Computed values

[WC] AgGaTe2 in I-42d, at 2 GPa: computed band gap = 0.47 eV; vs observed: AgGaTe2 (chalcopyrite, I-42d) at ambient pressure: band gap 1.31 eV (300 K, direct)
[r²SCAN] HfWO5 in C2/m: volume = 14.1 Å³ per atom
[HISS] Bi4As2Te3 in P-3m1: computed smallest direct gap = 0.605 eV
[BEEF-vdW] Nb2Ir2In in P4/mbm: volume = 17.9 Å³ per atom
[r²SCAN] ordered Hf0.5Zr0.5O2 in I41/a, +0.5% equibiaxial strain in (001): volume = 11.2 Å³ per atom
[PBEsol] Rb2Al2Se3S in P1, under 2 GPa pressure: volume = 27.3 Å³ per atom
[PBEsol] BaOsGeO6 in P-31c: energy relative to the P312 order = -0.375 meV/atom
[HSE06+D3(BJ)] PF3 in P63, at 3 GPa: computed smallest direct gap = 7.520 eV